- amorphous InGaZnO4 of low density (5.24 g/cm³), O atom (neighbours Ga at 1.89 Å (which has 4 O), Ga at 1.96 Å (4 O), Ga at 2.01 Å (4 O); 1.77 Å from the defect) at an O vacancy (charge +2; the missing O was bonded to 2 Ga and 1 Zn; nearest metals Ga at 1.8 Å, Ga at 2.0 Å, Zn at 2.3 Å, Zn at 3.0 Å and Zn at 3.7 Å), 1 eV broadening, energy scale calibrated to ZnO's measured peak: r²SCAN with half a core hole (remark: such values missed their lab check; a learned potential made the glass; includes a lasting rearrangement of the glass) onset energy of the oxygen K-edge NEXAFS spectrum at the 0.25 Mb level 532.56 eV, absorption-weighted mean photon energy ⟨E⟩ at the O K edge from 528 to 548 eV 538.71 eV, E_peak of the O K-edge absorption (single peak) 534.7 eV
- amorphous In-Ga-Zn oxide (In:Ga:Zn = 4:2:3), O atom (neighbours Ga at 1.82 Å (which has 4 O), Ga at 1.83 Å (4 O), In at 2.20 Å (6 O)), defect-free, quenched sample 3, 1 eV broadening, energy scale calibrated to ZnO's measured peak: LAK with a full core hole on r²SCAN geometries (remark: such values missed their lab check; a learned potential made the glass) onset energy of the oxygen K-edge NEXAFS spectrum at the 0.25 Mb level 532.38 eV, absorption-weighted mean photon energy ⟨E⟩ at the O K edge from 528 to 548 eV 538.93 eV, 1st peak energy in O K-XANES (of 3 peaks) 534.6 eV, O K-edge absorption peak energy (2nd of 3 peaks) 537.1 eV, energy of the 3rd of 3 peaks in the O K-edge XAS spectrum 546.4 eV
- amorphous In-Ga-Zn-O (In:Ga:Zn = 1:1:4), O atom (of a hydroxyl; neighbours Zn at 2.07 Å (which has 4 O), In at 2.22 Å (5 O); H at 0.998 Å; 1.0 Å from the defect) at interstitial H (charge +1; as a hydroxyl; nearest metals Zn at 2.5 Å, In at 2.6 Å, Ga at 2.7 Å, In at 2.8 Å and Zn at 2.9 Å), 1 eV broadening, energy scale calibrated to ZnO's measured peak: r²SCAN with half a core hole (remark: such values missed their lab check; a learned potential made the glass) onset energy of the oxygen K-edge NEXAFS spectrum at the 0.25 Mb level 532.22 eV, absorption-weighted mean photon energy ⟨E⟩ at the O K edge from 528 to 548 eV 539.82 eV, 1st peak energy in O K-XANES (of 2 peaks) 534.9 eV, O K-edge absorption peak energy (2nd of 2 peaks) 541.1 eV
- amorphous In-Ga-Zn-O (In:Ga:Zn = 1:3:6), O atom (neighbours Ga at 1.82 Å (which has 4 O), Ga at 1.84 Å (4 O), Zn at 2.12 Å (4 O); 2.24 Å from the defect) at an O vacancy (charge +2; the missing O was bonded to 1 Ga and 3 Zn; nearest metals Zn at 1.9 Å, Zn at 2.4 Å, Ga at 2.8 Å, Zn at 3.0 Å and Zn at 3.1 Å), 1 eV broadening, energy scale calibrated to ZnO's measured peak: LAK with a full core hole on r²SCAN geometries (remark: such values missed their lab check; a learned potential made the glass) onset energy of the oxygen K-edge NEXAFS spectrum at the 0.25 Mb level 532.14 eV, absorption-weighted mean photon energy ⟨E⟩ at the O K edge from 528 to 548 eV 538.64 eV, 1st peak energy in O K-XANES (of 4 peaks) 534.5 eV, O K-edge absorption peak energy (2nd of 4 peaks) 537.1 eV, energy of the 3rd of 4 peaks in the O K-edge XAS spectrum 538.3 eV, E_peak (O K-edge XAS, peak 4 of 4) 542.4 eV